Simulation summary

crystal	space group	system	functional	result	lab value
monoclinic Ge$_7$Sn	Cm	-	r²SCAN	density 5.358 g cm⁻³; average nearest-neighbor distance 2.475 Å; cell length a 13.58 Å; lattice parameter b 4.093 Å; c-axis length 7.103 Å; angle β between the conventional lattice vectors a and c 99.97 °	-
tetragonal PbZnCu$_2$Se$_4$	I-4	-	r²SCAN	density 6.210 g cm⁻³; average nearest-neighbor distance 2.452 Å; cell length a 5.758 Å; c-axis length 11.54 Å; Pb-site bond length averaged over the 4 nearest neighbours 2.726 Å	-
trigonal SnAgRbCl$_6$	P312	-	HSE	density 2.938 g cm⁻³; average nearest-neighbor distance 2.587 Å; cell length a 6.922 Å; c-axis length 7.147 Å; Rb-site bond length averaged over the 6 nearest neighbours 3.346 Å	-
hexagonal AlTaMoC	P6$_3$mc	-	r²SCAN	density 9.528 g cm⁻³; average nearest-neighbor distance 2.292 Å; cell length a 3.056 Å; c-axis length 13.62 Å; Mo-site bond length averaged over the 3 nearest neighbours 2.117 Å	-
tetragonal Ga$_2$PdCaSi	I4mm	-	GGA-PBEsol	density 5.721 g cm⁻³; average nearest-neighbor distance 2.572 Å; cell length a 4.081 Å; c-axis length 10.95 Å; Si-site bond length averaged over the 5 nearest neighbours 2.557 Å	-
tetragonal ScBa$_2$AsS$_5$O	I4mm	-	r²SCAN	density 4.339 g cm⁻³; average nearest-neighbor distance 2.428 Å; cell length a 7.044 Å; c-axis length 8.806 Å; average distance between O and its 2 nearest neighbours 1.908 Å; average distance between S and its 2 nearest neighbours 2.513 Å	-
Ga2SnTe4	C2/m	-	GGA-PBEsol	density 6.314 g cm⁻³; average nearest-neighbor distance 2.785 Å; cell length a 14.69 Å; lattice parameter b 4.227 Å; c-axis length 6.957 Å; angle β between the conventional lattice vectors a and c 110.6 °	-
monoclinic SnTiHf$_2$Se$_8$	C2/m	-	r²SCAN+D3(BJ)	density 6.456 g cm⁻³; average nearest-neighbor distance 2.632 Å; cell length a 25.35 Å; lattice parameter b 3.719 Å; c-axis length 6.511 Å; angle β between the conventional lattice vectors a and c 104.5 °	-
tetragonal ZnAg$_2$Se$_4$	I4$_1$/a	-	r²SCAN	density 6.470 g cm⁻³; average nearest-neighbor distance 2.521 Å; cell length a 6.825 Å; c-axis length 13.16 Å; Zn-site bond length averaged over the 8 nearest neighbours 2.897 Å	-
orthorhombic Al$_2$GaN$_3$	Cmc2$_1$	-	r²SCAN	density 4.274 g cm⁻³; average nearest-neighbor distance 1.896 Å; cell length a 9.393 Å; lattice parameter b 5.420 Å; c-axis length 5.058 Å; Ga-site bond length averaged over the 4 nearest neighbours 1.957 Å	-
Ta2Al3	C2/m	-	r²SCAN	density 8.962 g cm⁻³; average nearest-neighbor distance 2.729 Å; cell length a 9.381 Å; lattice parameter b 3.673 Å; c-axis length 6.470 Å; angle β between the conventional lattice vectors a and c 132.6 °	-
trigonal HfO$_2$	P-3m1	-	r²SCAN+D3(BJ)	density 8.385 g cm⁻³; average nearest-neighbor distance 2.096 Å; cell length a 3.228 Å; c-axis length 4.620 Å; Hf-site bond length averaged over the 6 nearest neighbours 2.096 Å	HfO2 (phase not stated): density 10.1 g/cm³
cubic AlZnLiSc	F-43m	-	r²SCAN	density 3.741 g cm⁻³; average nearest-neighbor distance 2.750 Å; cell length a 6.351 Å; Li-site bond length averaged over the 8 nearest neighbours 2.750 Å	-
trigonal PtSn$_2$Mo$_2$S$_{10}$	P-3m1	-	r²SCAN+rVV10	density 5.197 g cm⁻³; average nearest-neighbor distance 2.470 Å; cell length a 3.490 Å; c-axis length 28.63 Å; Mo-site bond length averaged over the 6 nearest neighbours 2.462 Å	-
cubic BiHf$_3$	Pm-3n	-	r²SCAN	density 13.89 g cm⁻³; average nearest-neighbor distance 2.896 Å; cell length a 5.625 Å; Hf-site bond length averaged over the 14 nearest neighbours 3.269 Å	-
cubic GaIn$_3$P$_4$	P-43m	-	r²SCAN	density 4.598 g cm⁻³; average nearest-neighbor distance 2.453 Å; cell length a 5.792 Å; P-site bond length averaged over the 4 nearest neighbours 2.510 Å	-
L12 TaRh3	Pm-3m	-2.4% uniaxial strain along [001]	r²SCAN	density 14.22 g cm⁻³; average nearest-neighbor distance 2.710 Å; d$_{min}$(Rh–first shell) 2.710 Å; maximum first-shell bond length around rhodium 2.754 Å; average transverse strain 0.784 %	-
tetragonal Co$_3$Hf$_5$	P4/mmm	-	r²SCAN	density 12.73 g cm⁻³; average nearest-neighbor distance 2.756 Å; cell length a 3.179 Å; c-axis length 13.81 Å; avg. 1NN shell distance (Co site) 2.878 Å	-
Zr2AuGa	P4/mmm	-	GGA-PBEsol	density 10.09 g cm⁻³; average nearest-neighbor distance 2.920 Å; cell length a 3.048 Å; c-axis length 7.955 Å; Ga-site bond length averaged over the 12 nearest neighbours 2.955 Å	-
monoclinic Cu$_8$WCr	P2/m	-	r²SCAN	density 10.27 g cm⁻³; average nearest-neighbor distance 2.507 Å; cell length a 4.264 Å; lattice parameter b 2.677 Å; c-axis length 10.58 Å; angle β between the conventional lattice vectors a and c 94.21 °	-
tetragonal AuRaSeF	P4/nmm	-	r²SCAN	density 9.204 g cm⁻³; average nearest-neighbor distance 2.752 Å; cell length a 4.486 Å; c-axis length 9.341 Å; Se-site bond length averaged over the 4 nearest neighbours 2.772 Å	-
trigonal Al$_3$CuTi$_2$	P3m1	-	r²SCAN	density 4.232 g cm⁻³; average nearest-neighbor distance 2.688 Å; cell length a 2.881 Å; c-axis length 13.11 Å; Cu-site bond length averaged over the 12 nearest neighbours 2.729 Å	-
chalcopyrite CuBSe$_2$	I-42d	-	r²SCAN	density 5.703 g cm⁻³; average nearest-neighbor distance 2.163 Å; cell length a 5.289 Å; c-axis length 9.671 Å; average distance between B and its 4 nearest neighbours 2.090 Å	-
monoclinic HfAg$_2$Br$_4$Cl$_2$	C2/m	-	HSE06+D3	density 5.010 g cm⁻³; average nearest-neighbor distance 2.601 Å; cell length a 6.719 Å; lattice parameter b 12.35 Å; c-axis length 6.313 Å; angle β between the conventional lattice vectors a and c 96.69 °	-
tetragonal MgAg$_2$I$_4$	P-42m	-	r²SCAN	density 4.682 g cm⁻³; average nearest-neighbor distance 2.781 Å; cell length a 6.527 Å; c-axis length 6.225 Å; Mg-site bond length averaged over the 4 nearest neighbours 2.754 Å	-
tetragonal KNaS	P4/nmm	-	HSE	density 1.844 g cm⁻³; average nearest-neighbor distance 2.806 Å; cell length a 4.674 Å; c-axis length 7.762 Å; K-site bond length averaged over the 4 nearest neighbours 3.086 Å	-
orthorhombic CuZnSb$_2$	Amm2	-	r²SCAN	density 6.971 g cm⁻³; average nearest-neighbor distance 2.616 Å; cell length a 4.451 Å; lattice parameter b 5.142 Å; c-axis length 7.753 Å; Zn-site bond length averaged over the 7 nearest neighbours 2.696 Å	-
Ca2Zr2PbGeO10	P1	-	r²SCAN	density 5.333 g cm⁻³; average nearest-neighbor distance 1.988 Å; cell length a 5.480 Å; lattice parameter b 6.003 Å; c-axis length 7.545 Å; average distance between Ge and its 4 nearest neighbours 1.773 Å	-
orthorhombic Au$_2$Nb	Cmcm	-	r²SCAN	density 15.53 g cm⁻³; average nearest-neighbor distance 2.850 Å; cell length a 8.590 Å; lattice parameter b 5.028 Å; c-axis length 4.822 Å; Au-site bond length averaged over the 12 nearest neighbours 2.910 Å	-
Ti3V2WRh3Ga3	Imm2	-	r²SCAN	density 8.978 g cm⁻³; average nearest-neighbor distance 2.657 Å; cell length a 4.363 Å; lattice parameter b 13.08 Å; c-axis length 6.141 Å; average distance between V and its 8 nearest neighbours 2.670 Å	-
YPd3P	I4mm	-	GGA-PBEsol	density 8.661 g cm⁻³; average nearest-neighbor distance 2.430 Å; cell length a 3.957 Å; c-axis length 10.76 Å; avg. 1NN shell distance (Pd site) 2.326 Å	-
monoclinic AlLuSi$_2$O$_7$	C2	-	r²SCAN	density 5.187 g cm⁻³; average nearest-neighbor distance 1.694 Å; cell length a 6.452 Å; lattice parameter b 8.199 Å; c-axis length 4.559 Å; angle β between the conventional lattice vectors a and c 100.7 °	-